First-principles data

According to r2SCANh, PbK2O3 (Cmc2_1) has a theoretical VBM–CBM gap of 2.7 eV.

At the r2SCAN+U level, CaNi2(O2)(PO4)2 (C2/m) shows a rigidity modulus of 39 GPa and an elastic modulus (E) of 99 GPa.